Simulation summary

1. Heusler HfPd2Sn, +0.8% biaxial strain in the (001) plane: r2SCAN+D3(BJ)+SOC computed VBM–CBM gap 0.00 eV
2. LaPtAsO (P4/nmm): HISS+SOC computed VBM–CBM gap 0.00 eV
3. rock-salt MgSe (Fm-3m), -3% biaxial strain in the (001) plane, other dimensions held: TASK computed VBM–CBM gap 4.07 eV; vs experiment: unstrained MgSe (zinc blende, F-43m): band gap = 4.05 eV (300 K)
4. Ge5SSe3Te (R3m): r2SCAN+SOC computed VBM–CBM gap 0.24 eV
5. Ta4NiCo (I422): SG4 computed VBM–CBM gap 0.00 eV
6. AgCu2Sn (Amm2): HSE06 hybrid DFT computed VBM–CBM gap 0.00 eV
7. Mg6Cu2Pd (P-3m1): DFT-LDA computed VBM–CBM gap 0.00 eV
8. Ag10PtAu (Fmmm): r2SCAN+rVV10 computed VBM–CBM gap 0.00 eV
9. Hf2N2O (I4/mmm): HSE06 hybrid DFT computed VBM–CBM gap 3.02 eV
10. MnSnF6 (R-3): r2SCAN+rVV10 (remark: not the ground state) computed VBM–CBM gap 1.98 eV
11. thallium(I) fluoride (P4/nmm), at 2 GPa: DD-PBE0+SOC computed VBM–CBM gap 3.62 eV
12. MgCdCuInSe4 (Cm): DFT (PBEsol) computed VBM–CBM gap 0.00 eV
13. AlGaSi2O6 (P31m): HSE06 hybrid DFT computed VBM–CBM gap 5.63 eV
14. Na4Cl3Br (Pm-3m): r2SCAN meta-GGA computed VBM–CBM gap 5.66 eV
15. Mg2Ga3AlO8 (R3m): AM05 computed VBM–CBM gap 3.30 eV
16. EuRhSi (P4/nmm): optPBE-vdW computed VBM–CBM gap 0.00 eV
17. TiS (P63/mmc), -3.6% uniaxial strain along [1-100], other dimensions held: r2SCAN+rVV10 computed VBM–CBM gap 0.00 eV
18. In2AlGaP2Sb2 (Cm), -0.8% biaxial strain in the (010) plane: TPSSh computed VBM–CBM gap 1.06 eV
19. Ga3AlAs2Bi2 (P3m1): HSE06 hybrid DFT computed VBM–CBM gap 0.00 eV
20. γ′-Fe3PtN: PBEsol+DMFT computed VBM–CBM gap 0.00 eV
21. CsAgO2 (C2/c): DFT-LDA computed VBM–CBM gap 1.05 eV
22. YAgSeS (P3m1), 1 + 1 superlattice: DFT (PBEsol) computed VBM–CBM gap 1.63 eV
23. Na2YBiTe3Se (Pm): DFT (PBEsol) computed VBM–CBM gap 1.53 eV
24. BaSrPt2O6 (Amm2): TASK computed VBM–CBM gap 1.30 eV
25. Si3C (Pmn21), -0.5% biaxial strain in the (100) plane: r2SCAN meta-GGA computed VBM–CBM gap 0.00 eV
26. Ba2H2O2ClBr (P3m1): HSE06 hybrid DFT computed VBM–CBM gap 5.85 eV
27. IrGe (P4/nmm), on the lattice of NiGe: BLYP computed VBM–CBM gap 0.00 eV; vs experiment: unstrained IrGe (phase not stated): band gap = 0 eV (a metal, no gap)
28. barium selenate (I41/amd): r2SCAN+rVV10 computed VBM–CBM gap 4.68 eV
29. Ca2PdNiZn (Imm2): HSE12 computed VBM–CBM gap 0.00 eV
30. WMo3S6Te2 (P3m1), +2.4% biaxial strain in the (0001) plane, other dimensions held: rev-vdW-DF2 (remark: doubtful: the gap is so narrow that the bands may be crossed or inverted) computed VBM–CBM gap 0.12 eV
31. Sr3GeO5 (P-43m), on the lattice of Ba3GeO5: TM computed VBM–CBM gap 1.95 eV
32. VSn2S3Se3 (R3), +1.2% biaxial strain in the (0001) plane: rVV10 computed VBM–CBM gap 0.00 eV